According to r2SCAN+rVV10, a polar o-phase (Pca21) ZrO2 (010) film with 6 layers of metal ions and vacuum on both sides (polar axis c, at +1.5% biaxial strain, bare) (remark: not checked against measurements) has a bulk stress σxx at the same strain (x along the 5.16 Å in-plane cell edge, tension positive) of 5.67 GPa, a bulk stress σyy at the same strain (y in-plane and perpendicular to the 5.16 Å cell edge, tension positive) of 5.16 GPa and an unsigned in-plane shear stress of the strain-matched bulk in the direction of the 5.16 Å cell edge of 0.00 GPa.